compound; symmetry; system; functional; result
cubic CdTe; -; substitutional Sn on the Te site (SnTe), 1 out of 16; r2SCAN meta-GGA; "cell parameter a 6.562 Å; avg. dopant–NN distance (4 neighbors) 2.824 Å; relative change in volume per atom 0.225 %"
m-HfO2; -; substitutional Ce on the Hf site (CeHf), 1 out of 8; HSE06 hybrid DFT; "cell parameter a 5.187 Å; lattice parameter b 5.206 Å; unit cell dimension c 5.356 Å; avg. dopant–NN distance (7 neighbors) 2.258 Å; relative change in volume per atom 2.934 %"
LuAlNb2O8; P1; -; HSE06 hybrid DFT; "cell parameter a 3.856 Å; lattice parameter b 6.645 Å; unit cell dimension c 6.786 Å"
Sr2HfPtO6; C2/m; substitutional Bi on the Hf site (BiHf), 1 out of 4; r2SCAN meta-GGA; "cell parameter a 9.861 Å; lattice parameter b 5.683 Å; unit cell dimension c 5.771 Å; avg. dopant–NN distance (6 neighbors) 2.175 Å; relative change in volume per atom 1.892 %"
InGa4AlP6; Pmm2; -; r2SCAN meta-GGA; "cell parameter a 3.904 Å; lattice parameter b 3.907 Å; unit cell dimension c 16.64 Å"
Fe4RhNi3; Pmma; -; DFT (PBEsol); "cell parameter a 8.216 Å; lattice parameter b 5.039 Å; unit cell dimension c 4.352 Å"
Ru8SeCl19Br4; Amm2; -; r2SCAN+D3(BJ); "cell parameter a 10.54 Å; lattice parameter b 11.32 Å; unit cell dimension c 12.42 Å"
Ti7Bi; I4/mmm; substitutional Sc on the Ti site (ScTi) (next to 4 Bi and 8 Ti), 1 out of 28; r2SCAN meta-GGA; "cell parameter a 4.089 Å; unit cell dimension c 17.53 Å; avg. dopant–NN distance (12 neighbors) 3.067 Å; relative change in volume per atom 1.086 %"